Relaxed structures from a DFT study of the reaction Ti(N(CH3)2)2Cl2* → Ti(CH3NCH2)(N(CH3)2)Cl2* + H* on Al-terminated Al3Ti(110) precovered with 7.1 CH3 per nm²

They can include metastable forms and reference structures, such as a clean host or a free molecule. Learned potentials proposed many of the starting structures, and made any amorphous part.

A slab (Al66C10H30Ti18), relaxed in rev-vdW-DF2 with the first 48 atoms held:
124
Lattice="10.842 0 0 -2.7105 12.9145 0 0 0 30" pbc="T T F"
Al 1.355 2.152 6
Al 4.066 2.152 6
Al 6.776 2.152 6
Al 9.487 2.152 6
Al -1.355 6.457 6
Al 1.355 6.457 6
Al 4.066 6.457 6
Al 6.776 6.457 6
Al -1.355 10.762 6
Al 1.355 10.762 6
Al 4.066 10.762 6
Al 6.776 10.762 6
Al 0 0 7.355
Ti 2.711 0 7.355
Al 5.421 0 7.355
Ti 8.132 0 7.355
Ti 0 4.305 7.355
Al 2.71 4.305 7.355
Ti 5.421 4.305 7.355
Al 8.132 4.305 7.355
Al 0 8.61 7.355
Ti 2.711 8.61 7.355
Al 5.421 8.61 7.355
Ti 8.131 8.61 7.355
Al 1.355 2.152 8.71
Al 4.066 2.152 8.71
Al 6.776 2.152 8.71
Al 9.487 2.152 8.71
Al -1.355 6.457 8.71
Al 1.355 6.457 8.71
Al 4.066 6.457 8.71
Al 6.776 6.457 8.71
Al -1.355 10.762 8.71
Al 1.355 10.762 8.71
Al 4.066 10.762 8.71
Al 6.776 10.762 8.71
Ti 0 0 10.066
Al 2.711 0 10.066
Ti 5.421 0 10.066
Al 8.132 0 10.066
Al 0 4.305 10.066
Ti 2.71 4.305 10.066
Al 5.421 4.305 10.066
Ti 8.132 4.305 10.066
Ti 0 8.61 10.066
Al 2.711 8.61 10.066
Ti 5.421 8.61 10.066
Al 8.131 8.61 10.066
Al 4.056 2.16 11.282
Al 6.785 10.757 11.282
Al 9.498 2.14 11.436
Al -1.348 6.421 11.376
Al 4.051 6.437 11.422
Al 6.784 6.445 11.425
Al 4.098 10.743 11.437
Al -1.36 10.773 11.449
Al 1.364 10.797 11.417
Al 6.766 2.13 11.454
Al 1.364 2.185 11.464
Al 1.324 6.496 11.46
Ti 2.734 0.021 12.721
Ti 5.397 4.292 12.708
Ti 8.144 8.592 12.712
Ti 2.742 8.667 12.735
Ti 5.442 12.865 12.716
Ti -0.029 4.327 12.844
Al 0.044 0.033 12.93
Al 8.082 4.213 12.905
Al 2.676 4.371 12.95
Al 5.434 8.527 12.944
Al 0.017 8.711 12.926
Al 2.751 12.849 12.947
Al 4.067 2.146 13.841
Al 6.795 10.751 13.842
Al -1.348 6.515 13.994
Al 9.468 2.024 14.182
Al 4.11 6.388 14.213
Al 6.815 6.483 14.235
Al 1.431 6.668 14.189
Al 1.373 10.796 14.223
Al 1.415 2.169 14.277
Al 6.713 2.179 14.28
Al -1.398 10.75 14.268
Al 4.134 10.668 14.293
H -0.224 4.271 15.142
C -0.932 5.104 15.406
H 8.978 4.628 15.741
C 9.551 1.436 16.118
C 1.201 7.388 16.066
C 1.439 11.481 16.127
C 1.827 2.37 16.242
C 3.967 5.834 16.153
C 7.067 6.733 16.227
H 0.225 7.886 16.184
H 1.986 8.146 16.221
H 8.686 0.793 16.334
H 10.46 0.842 16.288
C 6.401 2.264 16.268
H 3.042 5.265 16.322
H -0.457 5.609 16.259
C 4.544 10.414 16.252
C -1.717 10.62 16.255
H 2.365 12.048 16.295
H 0.592 12.158 16.31
H 2.797 2.872 16.392
H 4.815 5.178 16.396
H 5.473 9.831 16.373
H 5.431 2.73 16.503
H 8.023 7.228 16.46
H 8.179 10.103 16.482
H 6.258 7.374 16.611
H 6.41 1.257 16.716
H 1.887 1.384 16.73
H -0.905 10.059 16.742
H -1.759 11.623 16.71
H 9.546 2.278 16.826
H 7.185 2.861 16.76
H 1.061 2.966 16.762
H 7.031 5.776 16.77
H 3.98 6.694 16.839
H 3.736 9.867 16.762
H 4.685 11.38 16.763
H 1.31 6.626 16.852
H 1.396 10.66 16.86
